First-principles data

hybrid DFT (HSE06) run on KSbS2 in P-3m1 finished: elastic-constant Debye temperature TD = 289.0 K
DFT (r2SCAN) run on ZrTiSi2O8 in Immm finished: elastic-constant Debye temperature TD = 867.7 K
DFT (PBEsol) run on LiRhS2 in P-3m1 finished: elastic-constant Debye temperature TD = 394.3 K
DFT (PBEsol) run on SrPtCu in P-6m2 finished: elastic-constant Debye temperature TD = 221.2 K
DFT (PBEsol) run on LaPtSb in P3m1 finished: elastic-constant Debye temperature TD = 207.8 K
PET-OMat-S+D3(BJ) (machine-learned potential) run on Ba4SbBr5 in Immm finished: elastic-constant Debye temperature TD = 152.0 K
DFT (PBEsol) run on ScNbO4 in C2/c finished: elastic-constant Debye temperature TD = 495.6 K
DFT (PBEsol) run on MgZnSe2 in Pmma finished: elastic-constant Debye temperature TD = 232.3 K
optPBE-vdW run on SrAgO2 in P4/mmm finished: elastic-constant Debye temperature TD = 371.3 K
PET-OMat-S (machine-learned potential) run on GaB3As3Sb in Cm finished: elastic-constant Debye temperature TD = 430.2 K
DFT (PBEsol) run on NaSr2AsO in P4/mmm finished: elastic-constant Debye temperature TD = 358.9 K
DFT (PBEsol) run on ZrAgGa in P-6m2 finished: elastic-constant Debye temperature TD = 347.4 K
vdW-DF3-opt1 run on Sr2PtH4 in I4/mmm finished: elastic-constant Debye temperature TD = 283.1 K
DFT (PBEsol) run on W2V3 in Fmmm finished: elastic-constant Debye temperature TD = 373.1 K
DFT (PBEsol) run on Na3LuBr6 in R3 finished: elastic-constant Debye temperature TD = 145.0 K
DFT (PBEsol) run on AcScSO6 in P312 finished: elastic-constant Debye temperature TD = 448.4 K